Simulation summary

MgScInS4 (space group Imma), Se substituting for S (next to 1 In, 2 Mg and 1 Sc), 1 in 16
functional: r2SCAN
substitution energy: 0.43 eV

AuK2AsS4 (space group P21/m), neutral K vacancy (6-fold site), 32-atom supercell, referenced to the pure elements
functional: PET-MAD-S 1.6+D3(BJ) (machine-learned potential)
formation energy: 3.83 eV

BeP2 (space group C2/c)
functional: LDA
calculated widest gap near the Fermi level: 0.756 eV
calculated gap between filled and empty levels: 0.756 eV

PtRaBr2Cl4 (space group C2)
functional: r2SCAN
volume: 28.8 Å³ per atom

MnNbLaGe2 (space group I-4m2)
functional: PET-OMat-S (machine-learned potential)
elastic constant C44: 56.76 GPa
Poisson's ratio (Hill average): 0.297

Au2Pd6Pt (space group C2/m), neutral Au vacancy, 36-atom supercell, referenced to the pure elements
functional: r²SCAN+rVV10
formation energy: 1.53 eV

beta-Ti3Au (space group Pm-3n), Co substituting for Au, 12.5% Co
functional: r²SCAN+SOC
density of states within about 0.4 eV of the Fermi level: 1.062 states/eV per atom

La5Ir2Zn5 (space group C2/m), (100) surface, 11.5 Å film
functional: HSE06
calculated band gap: 0.00 eV

V3C(010) surface (space group Pnma), 9.8 Å thick film
functional: LDA
remark: doubtful: it includes the strain energy of another functional's geometry
surface energy: 3.62 J/m²

Cu2GeTe3 (space group Imm2)
functional: HSE12s
density of states within about 0.4 eV of the Fermi level: 0.088 states/eV per atom

PdCu2In (space group P4/mmm), Pt substituting for Cu, 1 in 16
functional: GAM
density of states within about 0.4 eV of the Fermi level: 0.361 states/eV per atom

Co4PdAl5 (space group P4/mmm), (110) surface, 4.0 Å film
functional: BEEF-vdW
remark: doubtful: it includes the strain energy of another functional's geometry
surface energy: 2.14 J/m²

AlScGe(010) surface (space group Cmcm), 19.6 Å thick film
functional: MVS
calculated band gap: 0.00 eV

ordered In0.625Ga0.375P0.75Sb0.25 (space group Fmm2), substitutional Sn impurity at the In site (next to 4 P), substitution level 1/10
functional: HSE06
calculated widest gap near the Fermi level: 0.708 eV
calculated gap between filled and empty levels: 0.000 eV

Sc4AgZnGa2 (space group R-3m), Ti substituting for Sc (8-fold site), 1 in 16
functional: PET-OMat-S (machine-learned potential)
substitution energy: 0.74 eV

Sn2Ge5Se2Te5 (space group Cm), neutral Te vacancy (site 1 of 5), 42-atom simulation cell
functional: HSE06
calculated widest gap near the Fermi level: 0.799 eV
calculated gap between filled and empty levels: 0.799 eV

Zr2PdSb3 (space group P-4m2)
functional: HSE06
density of states within about 0.4 eV of the Fermi level: 0.388 states/eV per atom

Co8V(110) surface (space group I4/mmm), 15.7 Å thick film
functional: r2SCAN
remark: doubtful
work function: 4.29 eV

CuPdRbF5 (space group Imma), neutral Pd vacancy, 32-atom supercell, referenced to the pure elements
functional: LDA
remark: doubtful: it includes the strain energy of another functional's geometry
formation energy: 2.21 eV

GaIn2P3 (space group C2/m)
functional: PBEsol
calculated band gap: 0.00 eV

BiGaO3 (space group Pmc21), neutral O vacancy (site 1 of 3), 30-atom cell, from the pure elements
functional: r2SCAN
formation energy: 4.61 eV

Sc3Pt2In (space group P4/mmm)
functional: r2SCAN
lattice constant a: 3.324 Å
lattice constant c: 10.52 Å
density: 9.142 g/cm³
mean distance to the nearest neighbour: 2.873 Å
shortest distance between two atoms: 2.808 Å

Al3Ru2 (space group I4/mmm), substitutional Ti impurity at the Ru site, substitution level 1/10
functional: v2-sregTM
density of states within about 0.4 eV of the Fermi level: 0.287 states/eV per atom

211 MAX phase AlTa2C, substitutional Be impurity at the Al site, substitution level 1/8
functional: r²SCAN+SOC
density of states within about 0.4 eV of the Fermi level: 0.289 states/eV per atom